compound & system & method & remark & result \\
\hline
amorphous Al2O3 & reaction Al-O + HBr → Al-Br + H-O of one molecule with one Al-O bond, at one 1.74 Å bond picked as typical, with the attacked Al bonded to 4 O, and the leaving O to 3 Al at angles of 114° and 116° to the bond & PBE0-D3(BJ) on r2SCAN+rVV10 geometries & barely checked against measurements; a learned potential made the glass; other bonds change too; probably about 0.2 eV too low, to judge by coupled cluster on molecules; the search is unsure in glasses with a metal; the highest of 2 saddles; the attacked bond doesn't fully break; a higher saddle may lie on the way; the search may have missed a lower form & transition-state energy relative to the gas-phase molecule and pristine glass 2.55 eV \\
amorphous HfO₂ with 6.7 OH per 100 Å² of surface & reaction O-H* + HfCpCl3 → O-Hf(C5H5)Cl2* + HCl (HfCpCl3 = trichloro(cyclopentadienyl)hafnium) at a full inhibitor layer of bis(dimethylamino)dimethylsilane (bound by SiMe2(NMe2)2 + H* → SiC4H12N* + C2H7N; 1.7 per nm²), less one molecule per cell,, 1.19 nm² periodic slab model & HSE06-D3(BJ)//r2SCAN+rVV10 & not checked against measurements; from a constrained structure, not a true saddle; one patch of a glass that a learned potential made & E_TS − E(separated reactants) -1.08 eV; activation energy from the adsorbed state 0.55 eV; change in transition-state energy due to the inhibitor (inhibited − uninhibited, most favorable site on each) 0.33 eV \\
clean (110) surface of tungsten & reaction [C5H7O2]* + HfCl4 → Cl* + [C5H7O2]HfCl3* at a full inhibitor layer of acetylacetone (enol) (bound by Hacac → C5H7O2* + ½ H2; 2.7 per nm²), 1.48 nm² periodic slab model & r2SCAN+rVV10 & not checked against measurements; a higher saddle may lie on the way; an unconfirmed saddle & E_TS − E(separated reactants) 0.50 eV; activation energy from the adsorbed state 0.91 eV \\
Si₄₀C₄₄H₆₀ model of a-SiC:H at 42 at% H & reaction Si-H + HF → Si-F + H2 of one molecule with one Si-H bond, one representative bond, length 1.49 Å, reacting Si center with 2 H and 2 C neighbors, departing H with 1 Si & PBE0-D3(BJ) on r2SCAN+rVV10 geometries & barely checked against measurements; the glass is a bond-switching model; probably about 0.2 eV too low, to judge by coupled cluster on molecules & transition-state energy relative to the gas-phase molecule and pristine glass 1.44 eV; energy barrier relative to the most stable pre-reaction complex at the bond 1.76 eV \\
clean (0001) surface of ruthenium & reaction Ru(EtCp)2 → C14H17Ru* + H* (by C-H scission; Ru(EtCp)2 = bis(ethylcyclopentadienyl)ruthenium) at a full inhibitor layer of 1,2-ethanedithiol (bound by ethanedithiol → C2H5S2* + ½ H2; 3.2 per nm²), less one molecule per cell,, 1.57 nm² periodic slab model & optB88-vdW//r2SCAN+rVV10 & not checked against measurements & E_TS − E(separated reactants) -0.56 eV; activation energy from the adsorbed state 0.85 eV; change in transition-state energy due to the inhibitor (inhibited − uninhibited, most favorable site on each) 1.11 eV; ΔE, separated reactants → adsorbed products -1.24 eV \\
amorphous SiO₂ with 4.1 OH per 100 Å² of surface & reaction [C2H3O2]* + Hf(OtBu)4 → OtBu* + [C2H3O2]Hf(OtBu)3 (Hf(OtBu)4 = tetrakis(tert-butoxo)hafnium) at a full inhibitor layer of acetic acid (bound by AcOH + OH* → C2H3O2* + H2O; 3.4 per nm²), 1.45 nm² periodic slab model & HSE06-D3(BJ)//r2SCAN+rVV10 & not checked against measurements; an unconfirmed saddle; one patch of a glass that a learned potential made; the slab has a lower form & E_TS − E(separated reactants) 0.14 eV; activation energy from the adsorbed state 1.32 eV \\
bare (100) face of TiN & reaction MoOCl4 → MoOCl3* + Cl* at a full inhibitor layer of butanethiol (bound by BuSH → C4H9S* + ½ H2; 5.6 per nm²), less one molecule per cell,, 1.78 nm² periodic slab model & r2SCAN+rVV10 & not checked against measurements; from a constrained structure, not a true saddle; the inhibitors move aside, over an unknown barrier; the reference layer relaxed to a lower form; the top may be a constrained point on the way into the layer & E_TS − E(separated reactants) -1.21 eV; change in transition-state energy due to the inhibitor (inhibited − uninhibited, most favorable site on each) 4.25 eV \\
clean (111) surface of copper & reaction [C6H5S]* + Ru(EtCp)2 → EtCp* + [C6H5S]Ru(EtCp) (Ru(EtCp)2 = bis(ethylcyclopentadienyl)ruthenium) at a full inhibitor layer of benzenethiol (bound by PhSH → C6H5S* + ½ H2; 5.4 per nm²), 1.48 nm² periodic slab model & optB88-vdW//r2SCAN+rVV10 & not checked against measurements; a surface atom is drawn up, over an unknown barrier; an inhibitor lifts off the surface, over an unknown barrier; an unconfirmed saddle & E_TS − E(separated reactants) 1.70 eV; activation energy from the adsorbed state 2.52 eV \\